DFT results

MS0 run on Ag5Cu3 in I4mm (remark: doubtful: it includes the strain energy of another functional's geometry) finished: heat of formation = 0.08 eV/atom
HSE06 run on TiZr5C6 in C2/m finished: near-Fermi-level density of states (DOS, window half-width ≈ 0.4 eV) = 0.106 states/eV per atom
PET-OMat-S (machine-learned potential) run on La4Ag2CdGa in R-3m finished: heat of formation = -0.37 eV/atom
r²SCAN run on BaNb5O8 in P4/m, -0.75% biaxial strain in the (001) plane finished: perpendicular strain ε⊥ along the (001) normal = 0.221 %
PBEsol run on GeZrO3 in P4mm finished: strong-absorption onset (α = 10 μm⁻¹) = 3.257 eV, optical reflectivity at a wavelength of 589 nm = 22.08 %, refractive index at 589 nm = 2.773, k at 589 nm = 0.004, refractive index at 193 nm = 2.187, k at 193 nm = 1.819
HSE06 run on MoNiCu5 in Cm, on the lattice of CoNiCu5 finished: near-Fermi-level density of states (DOS, window half-width ≈ 0.2 eV) = 0.426 states/eV per atom
EV93 run on Rb2TaSBr5 in I4mm finished: theoretical min. direct gap = 2.077 eV
HSE06 run on Ga4P3As in R3m (remark: doubtful: it includes the strain energy of another functional's geometry) finished: heat of formation = -0.50 eV/atom